CoFr₄O₄ (C2/m)
functional: r²SCAN+U+rVV10 shifted to the HSE06 gap
principal refractive index at 589 nm (30° from a): 1.90
refractive index along the b axis at 589 nm: 2.29
n(589 nm) at 51° from c: 2.31

CoZn₂F₆ (R3)
functional: r²SCAN+U shifted to the HSE06 gap
n(E ⊥ c) at 589 nm: 1.52
n_c(589 nm): 1.51

TaGa₁₁La₆O₂₈ (C2)
functional: r²SCAN shifted to the HSE06 gap
refractive index n at 589 nm for polarisation normal to (100): 1.93
refractive index along the b axis at 589 nm: 1.93
n_c(589 nm): 1.95

BaAg2PuCl8 (P-1)
functional: r²SCAN+rVV10 shifted to the HSE06 gap
principal refractive index at 589 nm (46° from a): 1.59
refractive index at 589 nm in a direction 28° from the b axis: 1.85
n(589 nm) at 26° from c: 1.98

CsSbS₂ (P2₁/c)
functional: r²SCAN+rVV10 shifted to the HSE06 gap
principal refractive index at 589 nm (18° from a): 2.34
refractive index along the b axis at 589 nm: 2.60
n(589 nm) at 30° from c: 2.81

NaIO₃ (P6₃)
functional: r²SCAN shifted to the HSE06 gap
n(E ⊥ c) at 589 nm: 1.87
n_c(589 nm): 1.66
experimental value: NaIO3 (orthorhombic, Pnma): refractive index = 1.63 (at 589 nm, middle principal value)

InCa₆N₅ (P6₃/mcm)
functional: r²SCAN shifted to the HSE06 gap
n(E ⊥ c) at 589 nm: 2.66
n_c(589 nm): 2.47

C₃H₁₀N₂TeZn (Pbcm)
functional: r²SCAN+rVV10 shifted to the HSE06 gap
a-axis refractive index at 589 nm: 1.95
refractive index along the b axis at 589 nm: 2.00
n_c(589 nm): 1.87

VFeF₆ (R-3)
functional: r²SCAN+U shifted to the HSE06 gap
n(E ⊥ c) at 589 nm: 1.77
n_c(589 nm): 1.80

CuVO(SeO3)2 (P21/c)
functional: r²SCAN+rVV10 shifted to the HSE06 gap
refractive index n at 589 nm for polarisation normal to (100): 1.93
n_c(589 nm): 2.05
refractive index along the b axis at 589 nm: 2.31

NpAc₃O₇ (Cmcm)
functional: r²SCAN shifted to the HSE06 gap
a-axis refractive index at 589 nm: 2.01
refractive index along the b axis at 589 nm: 2.00
n_c(589 nm): 1.97

Bi₆ZnO₂₀As₄ (P1)
functional: r²SCAN shifted to the HSE06 gap
refractive index at 589 nm in a direction 29° from the b axis: 2.11
principal refractive index at 589 nm (58° from a): 2.14
n(589 nm) at 20° from c: 2.15

VNiFrF₆ (Imma)
functional: r²SCAN+U shifted to the HSE06 gap
a-axis refractive index at 589 nm: 1.57
refractive index along the b axis at 589 nm: 1.54
n_c(589 nm): 1.57

C₄H₆N₂O (C2/c)
functional: r²SCAN+rVV10 shifted to the HSE06 gap
refractive index along the b axis at 589 nm: 1.63
principal refractive index at 589 nm (25° from a): 1.69
n(589 nm) at 10° from c: 1.76

SrBaH₄ (P4/mmm)
functional: r²SCAN shifted to the HSE06 gap
n(E ⊥ c) at 589 nm: 1.88
n_c(589 nm): 1.89

Cm(OH)₂Br (P2₁/m)
functional: r²SCAN shifted to the HSE06 gap
refractive index n at 589 nm for polarisation normal to (100): 1.93
refractive index along the b axis at 589 nm: 1.96
n_c(589 nm): 1.98

LaO₂ (P-1)
functional: r²SCAN shifted to the HSE06 gap
n(589 nm) at 40° from c: 2.00
refractive index at 589 nm in a direction 6° from the b axis: 2.01
principal refractive index at 589 nm (21° from a): 2.11

AcRbSiO₄ (P2₁/m)
functional: r²SCAN shifted to the HSE06 gap
principal refractive index at 589 nm (axis nearly normal to the ab plane): 1.67
refractive index along the b axis at 589 nm: 1.67
principal refractive index at 589 nm (4° from a): 1.71

UY₂K₂Se₆ (C2/m)
functional: r²SCAN+rVV10 shifted to the HSE06 gap
RI (λ = 589 nm, ⊥ ab plane): 2.12
principal refractive index at 589 nm (3° from a): 2.33
refractive index at 589 nm in a direction 3° from the b axis: 2.33

Co3(SeO3)3·H2O (P-1)
functional: r²SCAN+U shifted to the HSE06 gap
n(589 nm) at 33° from c: 1.84
refractive index at 589 nm in a direction 57° from the b axis: 1.88
principal refractive index at 589 nm (23° from a): 1.91

ErTlSe₂ (R-3m)
functional: r²SCAN+rVV10 shifted to the HSE06 gap
n(E ⊥ c) at 589 nm: 2.97
n_c(589 nm): 3.12

Sc₂CeLi₃Se₆ (C2/m)
functional: r²SCAN shifted to the HSE06 gap
RI (λ = 589 nm, ⊥ ab plane): 2.32
a-axis refractive index at 589 nm: 2.45
refractive index along the b axis at 589 nm: 2.45

AcHICl (R3m)
functional: r²SCAN shifted to the HSE06 gap+SOC
n(E ⊥ c) at 589 nm: 2.10
n_c(589 nm): 2.04

Ba3CaTa2O9 (P-3m1)
functional: r²SCAN shifted to the HSE06 gap
n(E ⊥ c) at 589 nm: 2.06
n_c(589 nm): 2.04